First-principles data

HISS gives a Re dopant on a Pd site in Cu3Au-type PdCu₃ (1 in 8) a density of states within about 0.4 eV of the Fermi level of 0.292 states/eV per atom.
DFT-PBEsol gives a Pb dopant on an As site (5-fold site) in Ca₂Ni₃As₄ (P4mm) (1 in 16) a density of states within about 0.4 eV of the Fermi level of 0.509 states/eV per atom.
r2SCAN+D3(BJ)-ATM gives a neutral La vacancy (15-fold site) in La3GaO (C2/m) (30-atom cell) a density of states within about 0.4 eV of the Fermi level of 0.838 states/eV per atom.
DFT-HSE06 predicts that Hf₆C₅ (R3̄m) has a density of states within about 0.4 eV of the Fermi level of 0.366 states/eV per atom.
r2SCAN+D3(BJ)-ATM+SOC gives a Lu dopant on a Pd site in pyrite-type PdSe₂ (1 in 8) a density of states within about 0.4 eV of the Fermi level of 0.551 states/eV per atom.
DFT-r2SCAN predicts that a neutral O interstitial defect in VPt₁₄Zn (P4/mmm) (32-atom cell) has a density of states within about 0.4 eV of the Fermi level of 0.956 states/eV per atom.
r2SCAN+D3(BJ)+SOC gives a Si dopant on a C site (site 1 of 2) in Hf₄C₃O (Cmmm) (1 in 12) a density of states within about 0.4 eV of the Fermi level of 0.222 states/eV per atom.
r2SCAN+SOC gives a Ca dopant on a Sr site in SrAgSi (P6₃/mmc) (1 in 8) a density of states within about 0.4 eV of the Fermi level of 0.671 states/eV per atom.
DFT-PBEsol gives Au substituting for Zn in Rh4NiZnIn2 (P4/mmm) (1 in 4) a density of states within about 0.4 eV of the Fermi level of 0.797 states/eV per atom, a spin polarisation near the Fermi level of -33.99 %, a net spin moment of the cell of 7.707 μB and a largest spin moment on one atom of 0.894 μB.
DFT-r2SCAN gives a Ge dopant on a Si site (site 3 of 3) in Mn₃Fe₈Si₅ (Pm3̄m) (20% Ge) a density of states within about 0.4 eV of the Fermi level of 0.548 states/eV per atom, a spin polarisation near the Fermi level of 89.05 %, a net spin moment of the cell of 9.006 μB and a largest spin moment on one atom of 3.070 μB.
DFT-r2SCAN gives a neutral Ti-on-Al antisite in Ti3Mo3Al2 (R32) (32-atom cell) a density of states within about 0.4 eV of the Fermi level of 1.012 states/eV per atom.
DFT-r2SCAN predicts that an O dopant on a B site in YFeCo₃B (P6/mmm) (1 in 6) has a density of states within about 0.4 eV of the Fermi level of 0.676 states/eV per atom, a spin polarisation near the Fermi level of -45.02 %, a net spin moment of the cell of 33.58 μB and a largest spin moment on one atom of 2.924 μB.
N12 predicts that a neutral Bi-on-S antisite in RhBiS2 (R-3m) (28-atom cell) (remark: doubtful) has a density of states within about 0.4 eV of the Fermi level of 0.392 states/eV per atom.
DFT-HSE06 gives a B dopant on a Te site in NiAs-type ScTe (12.5% B) a density of states within about 0.4 eV of the Fermi level of 0.409 states/eV per atom.
DFT-r2SCAN gives WNbV2C3 (Cm) a density of states within about 0.4 eV of the Fermi level of 0.516 states/eV per atom.
DFT-PBEsol predicts that a neutral vacancy on the Al sublattice (4-fold site) in Sr₂Zn₄InAl₃ (P4̄m2) (30-atom cell) has a density of states within about 0.4 eV of the Fermi level of 0.432 states/eV per atom.
DFT-PBEsol gives an Ag dopant on a Pd site in Pd₃AuSn₂Sb₆ (R3̄) (1 in 6) a density of states within about 0.4 eV of the Fermi level of 0.448 states/eV per atom.
r2SCAN+SOC predicts that Ti₃TaNb₂Ru₆ (P3̄m1) has a density of states within about 0.4 eV of the Fermi level of 1.043 states/eV per atom.
DFT-PBEsol gives a neutral Ca-on-La antisite defect in Ca₂La₂Ru (P4/mmm) (30-atom cell) a density of states within about 0.4 eV of the Fermi level of 0.932 states/eV per atom.
vdW-DF-cx gives MgMoF₆ (R3̄) a density of states within about 0.4 eV of the Fermi level of 0.504 states/eV per atom, a spin polarisation near the Fermi level of 100 % and a largest spin moment on one atom of 1.691 μB.
SG4 gives a neutral Bi interstitial in CuHf2Bi3 (P-4m2) (24-atom cell) a density of states within about 0.4 eV of the Fermi level of 0.464 states/eV per atom.
DFT-PBEsol predicts that a Ti dopant on a Cr site (next to 8 Au and 4 Cr) in Cr₃Au₅ (Cmmm) (1 in 12) (remark: not the ground state) has a density of states within about 0.4 eV of the Fermi level of 0.803 states/eV per atom, a spin polarisation near the Fermi level of 28.88 %, a net spin moment of the cell of 42.88 μB and a largest spin moment on one atom of 3.622 μB.
r2SCAN+SOC gives a neutral Zn-on-Ir antisite defect in MgIrZn₂O₆ (R3) (40-atom cell) a density of states within about 0.4 eV of the Fermi level of 0.436 states/eV per atom.
DFT-PBEsol predicts that a Cd dopant on a Mg site in MgRh₂Pt (P4/mmm) (1 in 8) has a density of states within about 0.4 eV of the Fermi level of 0.905 states/eV per atom.